| formula | symmetry | theory | result |
|---|---|---|---|
| calcium tetrafluoroborate | C2/m | DFT-r2SCAN | shear modulus G 11.8 GPa; modulus of elasticity in tension 26.9 GPa; Poisson coefficient 0.14; ρ_calc 2.51 g/cc; hydrostatic bulk modulus 5.7 GPa; universal anisotropy index A^U 15 |
| Sn4SbSe3 | I4/mmm | r²SCAN+rVV10 | E_form -0.30 eV per atom |
| As3LaO9 | Cmcm | DFT-r2SCAN | lanthanum electric field gradient (Vzz) -36.5 ×10²¹ V/m²; EFG asymmetry parameter η at the La site 0.82; La quadrupolar coupling magnitude 182 MHz; highest zero-field quadrupole resonance frequency of the La nuclei 36.2 MHz |
| K3Hg2SbO6 | C2/m | DFT-r2SCAN | atomic volume 15.9 Å³/atom |